DFT results

reorganized amorphous Al2O3 surface with fluorine after HF adsorption to a coverage of 0.9 nm⁻², 1.11 nm² cell | HSE06//r2SCAN+rVV10 (remark: a rebuilt layer, which a real surface needn't reach; one patch of a glass that a learned potential made) | E_VBM − E_vac for the upper half of the slab: -9.74 eV | E_CBM − E_vac for the slab's top half: -3.17 eV
Si3N4(10-10) (β phase, clean surface + 1.5 adsorbed HCl per nm²), 1.32 nm² cell | r2SCAN+rVV10 (remark: a rebuilt layer, which a real surface needn't reach) | E_VBM − E_vac for the upper half of the slab: -5.36 eV | E_CBM − E_vac for the slab's top half: -2.98 eV
InP(110) + 12.2 F/nm² (adsorbed on the bare surface), 1.47 nm² cell | r2SCAN+rVV10 (remark: a rebuilt layer, which a real surface needn't reach; this method missed its lab check on level shifts) | E_VBM − E_vac for the upper half of the slab: -6.52 eV | E_CBM − E_vac for the slab's top half: -4.90 eV
clean amorphous InGaZnO4 surface after O-to-S exchange at 12.0 sites per nm², 1.16 nm² cell | r2SCAN+rVV10 (remark: a rebuilt layer, which a real surface needn't reach; one patch of a glass that a learned potential made; the slab may be too thin) | E_VBM − E_vac for the upper half of the slab: -6.75 eV | E_CBM − E_vac for the slab's top half: -4.11 eV
a rearranged form of α-cristobalite SiO2(101) with NH2, after replacing 0.6 NH2 per nm² by Cl, 1.63 nm² cell | r2SCAN+rVV10 (remark: the surface is metastable, as it has a lower form) | E_VBM − E_vac for the upper half of the slab: -5.75 eV | E_CBM − E_vac for the slab's top half: -0.58 eV
a rearranged form of amorphous HfO2 with F, 1.20 nm² cell | r2SCAN+rVV10 (remark: one patch of a glass that a learned potential made) | E_VBM − E_vac for the upper half of the slab: -7.68 eV | E_CBM − E_vac for the slab's top half: -3.21 eV
hydroxylated (0001) face of hexagonal-phase La2O3 in a rearranged configuration with OH, after exchanging 0.8 OH per square nanometer for chlorine, 1.20 nm² cell | r2SCAN+rVV10 | E_VBM − E_vac for the upper half of the slab: -4.94 eV | E_CBM − E_vac for the slab's top half: -0.93 eV
4H-SiC(0001) slab with each top Si singly terminated by OH, after one-for-one replacement of OH with Cl to a coverage of 6.1 Cl/nm², 0.98 nm² cell | r2SCAN+rVV10 (remark: on the hexagonally stacked one of this polytype's two terraces; the starting surface has a lower form; this method missed its lab check on level shifts) | E_VBM − E_vac for the upper half of the slab: -6.54 eV | E_CBM − E_vac for the slab's top half: -3.77 eV
clean bixbyite In2O3(111), 1.78 nm² cell | r2SCAN+rVV10 | E_VBM − E_vac for the upper half of the slab: -6.50 eV | E_CBM − E_vac for the slab's top half: -5.09 eV
rearranged form of fluorinated β-Ga2O3(010), with terminal F and bridging F, after replacing 0.7 O per nm² by 2 F each, 1.37 nm² cell | HSE06//r2SCAN+rVV10 | E_VBM − E_vac for the upper half of the slab: -10.39 eV | E_CBM − E_vac for the slab's top half: -5.77 eV
Si(100)-(2×1):Cl (one Cl on each dimer atom) with 3.4 Cl per nm² replaced by F, 1.18 nm² cell | r2SCAN+rVV10 (remark: this method missed its lab check on level shifts) | E_VBM − E_vac for the upper half of the slab: -6.42 eV | E_CBM − E_vac for the slab's top half: -5.15 eV
OH-terminated MgO(111) (initial bridging hydroxyl density 13.1 nm⁻²) with 9.8 OH/nm² exchanged for Cl, 0.92 nm² cell | r2SCAN+rVV10 (remark: a rebuilt layer, which a real surface needn't reach; this coverage is unstable against its neighbours, or a lower structure was missed) | E_VBM − E_vac for the upper half of the slab: -7.61 eV